Formula, Space group, System, Functional, Remark, Result
Ca2Pb3O8, C2/m, temperature: 300, Boltzmann equation in r²SCAN, -, "average κ_L at 300 K (BTE, r2SCAN) 5.31 W m-1 K-1; lattice thermal conductivity along the least conductive direction at 300 K (r2SCAN) 1.28 W m-1 K-1; lattice thermal conductivity anisotropy κ_max/κ_min at 300 K (r2SCAN) 7.6; mean relative phonon linewidth at 300 K (r2SCAN) 2.4 %; coherence fraction κ_C/(κ_P + κ_C) at 300 K from r2SCAN BTE calculations 6.00 %"
MgTiNi2Bi2, "R3m, No. 160", -, r²SCAN, -, magnetization M 0.00 Bohr magnetons per atom
Ti7Cd3C4, "R-3m, No. 166", -, r²SCAN, -, volume per atom 14.2 A^3/atom
AgHgCdInS4, "I-4, No. 82", -, HSE06, -, highest Γ-point phonon frequency without LO–TO splitting (HSE06) 317 1/cm; band strength A of the most intense infrared absorption with the HSE06 hybrid functional 988 km/mol per formula unit; HSE06 total integrated infrared absorption intensity per unit volume 11.93 km/mol per Å³; fraction of the total IR intensity in the strongest line (HSE06) 41 %; position of the strongest IR peak (HSE06) 218 1/cm
NiRuAl2, "Fm-3m, No. 225", -, r²SCAN, -, ρ_calc 7.11 g/cm³; decomposition energy (negative if stable) 45 meV per atom; E_coh per atom 5.27 eV/atom; electronic DOS g(E_F) 0.40 per eV per atom
cubic Tm2O3, -, "U: 5, valence: 3", "r²SCAN+U, with Tm³⁺ and U = 5 eV", -, r2SCAN+U energy of the highest occupied 4f state -1.7 eV; energy position of the first unoccupied 4f state from r²SCAN+U 4.6 eV
MoBO3, R-3c, temperature: 300, Boltzmann equation in r²SCAN+U, without scattering by spins, "r2SCAN+U BTE lattice thermal conductivity κ_lat at 300 K, averaged over x, y and z 37.56 W m-1 K-1; smallest principal value of the r2SCAN+U lattice thermal conductivity tensor at 300 K 34.4 W m-1 K-1; κ_L,max/κ_L,min at 300 K from the r²SCAN+U phonon BTE 1.14"
Y3HfInAlSi4, "Pm, No. 6", "gap: HSE06, wavelength: 365, period: 100, width: 30, height: 150", "Meep, on r²SCAN", -, WGP extinction ratio at 365 nm 35.8 dB; optical transmission through the wire-grid polarizer (WGP) at 365 nm 66 %
RbNbSe2, "P6_3/mmc, No. 194", -, r²SCAN+rVV10, -, G-modulus 41 GPa; Young's modulus of elasticity 102 GPa
LiNi2Be, "Fm-3m, No. 225", -, PBEsol, -, incompressibility 140 GPa
LiAgF4, C2/c, wavelength: 193, HSE06 with independent particles, -, HSE06 absorption coefficient at 193 nm 96.43 per μm; ion-clamped IPA dielectric constant computed on HSE06 bands 2.97; HSE06 Abbe number 16.9
ScNb3O6, "R-3c, No. 167", -, r²SCANh, -, ΔH_f -2.97 eV/atom
Zn2PtO4, "Cmmm, No. 65", -, r²SCAN, -, incompressibility 132 GPa
CsFeAlH6(10-12) surface, "P312, No. 149", non-spin-polarized, r²SCAN+rVV10, may be polar, surface energy γ 0.57 J/m²
Sc4Ru5In, "R-3m, No. 166", -, r²SCAN, -, magnetization M 0.00 Bohr magnetons per atom
C15 LaRh2, -, -, r²SCAN, -, G-modulus 46 GPa; Young's modulus of elasticity 124 GPa
GaSiPN4, R-3, -, first-order quasi-harmonic phonons in HSE06 (with r²SCAN's k-mesh correction), -, "B_Reuss at 300 K from HSE06 229.6 GPa; linear expansion coefficient α averaged over 300–1000 K with the HSE06 hybrid functional 2.9 ppm/°C; HSE06 direction-averaged linear CTE at 300 K 1.5 ppm/°C; Grüneisen γ (300 K, HSE06) 0.46; HSE06-calculated thermal pressure slope α_V·K_T at 300 K 1.00 MPa/K; mean atomic volume at 300 K from the HSE06 hybrid functional with lattice vibrations included 10.84 A^3/atom"
WReSi2, "P-6m2, No. 187", -, r²SCAN, -, ρ_calc 12.24 g/cm³; decomposition energy (negative if stable) 197 meV per atom; E_coh per atom 6.29 eV/atom; electronic DOS g(E_F) 0.38 per eV per atom
Pb4Hf3TiO12, "Pm, No. 6", -, "G₀W₀@r²SCAN, before the exciton", -, "calculated E_g (G0W0, no excitonic correction) 4.27 eV"
Cr4Ga(01-18) surface, "R-3m, No. 166", -, r²SCAN, -, surface energy γ 2.30 J/m²
CaYbCdSb2, "Cmc2_1, No. 36", -, r²SCAN+rVV10, -, G-modulus 24 GPa; Young's modulus of elasticity 59 GPa
LaSc(BO3)2, R-3, -, HSE06, -, calculated band-gap energy 6.66 eV
MgPa2O6, "P-3m1, No. 164", -, HSE06, -, ΔH_f -3.50 eV/atom
Na3C6S, "Pmmn, No. 59", -, r²SCAN, -, ΔH_f -0.36 eV/atom
FeNiGe2P6, C2, temperature: 300, "Boltzmann equation in PET-MAD, on a structure that the potential relaxed and DFT didn't", -, "average lattice thermal conductivity at 300 K from the Boltzmann transport equation with a machine-learned potential 13.77 W m-1 K-1; BTE-calculated κ_latt in the direction of easiest heat flow at 300 K (ML interatomic potential) 17.24 W m-1 K-1; lattice thermal conductivity along the least conductive direction at 300 K (BTE, machine-learned potential) 9.39 W m-1 K-1; κ_ph anisotropy ratio (max/min, 300 K, MLFF + BTE) 1.84; directionally averaged lattice thermal conductivity κ_L of the isotopically pure crystal at 300 K from the phonon BTE with an ML potential 14.28 W m-1 K-1; average phonon linewidth as a percentage of frequency at 300 K from a BTE calculation with a machine learning potential (MLP) 0.52 %"
TlInS2, "C2/c, No. 15", -, r²SCAN+rVV10, -, G-modulus 10 GPa; Young's modulus of elasticity 26 GPa
Sc2Ti2PN3, P63/mmc, -, PBEsol, -, volume per atom 11.4 A^3/atom
K4Sn2Sb2BrCl, "R3m, No. 160", -, HSE06+D3, -, calculated smallest valence-to-conduction band separation at the same k-point 1.74 eV; ρ_calc 3.77 g/cm³; decomposition energy (negative if stable) 14 meV per atom
C15 LaOs2, Fd-3m, -, r²SCAN, -, Fermi velocity 3.48 10⁵ m/s
RuSi2, Cmce, -, r²SCAN, -, "κ_L along the highest-κ direction at 300 K (r2SCAN, BTE) 21.37 W m-1 K-1; r2SCAN lattice thermal conductivity for 50 nm grains normalized to the bulk value at 300 K 45 %"
LiZr2RhIrCuSn2, R3m, -, r²SCAN+rVV10, -, ΔH_f -0.70 eV/atom
SrPbSe2, "R-3m, No. 166", -, HSE06 with spin-orbit coupling where it matters, -, electron effective mass 0.25 m0